Computed values

Cs₃AlP₂ (P2₁/c, No. 14) by r2SCAN+rVV10 → mean Bader charge (Cs) 0.71 e, mean Bader charge (Al) 1.96 e, mean Bader charge (P) -2.05 e
Cr(SO₄)F (C2/c, No. 15) by r2SCAN+U → elastic constant (C11) 246 GPa, elastic constant (C12) 34.7 GPa, elastic constant (C13) 85.1 GPa, elastic constant (C22) 74.9 GPa, elastic constant (C23) 25.3 GPa, elastic constant (C33) 171 GPa
MgZn2S3 (Cmc21) by HSE06 → computed band gap 3.83 eV
CoPdCl₄ (C2/c, No. 15) by r2SCAN+U+rVV10 → volume 22.3 Å³ per atom
ZnPu₂F₈ (C2/m, No. 12) by r2SCAN+U → computed band gap 1.92 eV
LiCuAl2S4 (I-4) by r2SCAN → electron effective mass 0.43 electron masses
Ti₂MoCo (P4/mmm, No. 123) by r2SCAN → states at the Fermi level per eV per atom of its element (Ti 3d) 0.50, states at the Fermi level per eV per atom of its element (Mo 4d) 0.79, states at the Fermi level per eV per atom of its element (Co 3d) 0.40
Nb₂ZnC (P6₃/mmc, No. 194) by r2SCAN → mean Bader charge (Nb) 1.27 e, mean Bader charge (Zn) -0.64 e, mean Bader charge (C) -1.90 e